r²SCAN+rVV10 run on α-cristobalite SiO2(101) with 4.9 single Si-OH groups per nm², reaction O-SiMe3* + O3 → O-SiMe2(CH2-OOOH)* (oxidant's insertion; following O-H* + SiMe3(NMe2) → O-SiMe3* + HNMe2; the grafted Si is bonded to one O of the surface), 1.63 nm² simulation cell finished: d_C-O (new bond, final state) = 1.42 Å, d_H-O (new bond, final state) = 0.97 Å
r²SCAN+rVV10 run on amorphous Al2O3 with 7.2 OH per nm², reaction butanal → butanal* (bound by its C and its O), 1.11 nm² cell (remark: one patch of a glass that a learned potential made; the product is barely a minimum; the slab has a lower form) finished: r(C–O) for the bond formed, product structure = 1.58 Å, r(O–Al) for the bond formed, product structure = 1.79 Å
r²SCAN+rVV10 run on a-MoO3 with 4.1 OH/nm² (Mo native oxide model), reaction butanal → butanal* (bound by its C and its O), 1.46 nm² periodic slab model (remark: one patch of a glass that a learned potential made) finished: r(C–O) for the bond formed, product structure = 1.45 Å, r(O–Mo) for the bond formed, product structure = 1.90 Å
r²SCAN+rVV10 run on monoclinic ZrO2(-111), hydroxylated (4.5 bridging OH per nm²), reaction hexyne → C6H10* (in which its C bonds to the surface's O; hexyne = 3-hexyne), 1.33 nm² periodic slab model finished: r(C–O) for the bond formed, product structure = 1.41 Å
r²SCAN+rVV10 run on Cu2O(100) with 5.6 bridging OH per 100 Å² (model for the native oxide on copper), reaction butanal → butanal* (bound by its C and its O), 1.43 nm² periodic slab model finished: r(C–O) for the bond formed, product structure = 1.42 Å, r(O–Cu) for the bond formed, product structure = 1.84 Å
r²SCAN+rVV10 run on diamond(111), with one H on each top C atom, etch step (*C)3CH + H2O(g) → (*C)3C(OH) + H2(g) (H2O replacing H), 0.88 nm² cell finished: bond distance of the new C–O bond in the final state = 1.44 Å